Simulation summary

When the AgCu₄U(1 1 0) surface in F-43m (half a plane of Cu termination above UCu₂Ag) is calculated with DFT-r2SCAN, the work function φ is 4.05 eV. When the beta-ZnP₂(1 1 0) surface in P2₁/c (2 Zn termination above ZnP, from the bulk band edges) is calculated with DFT-HSE06, the E_vac − E_VBM is 4.80 eV.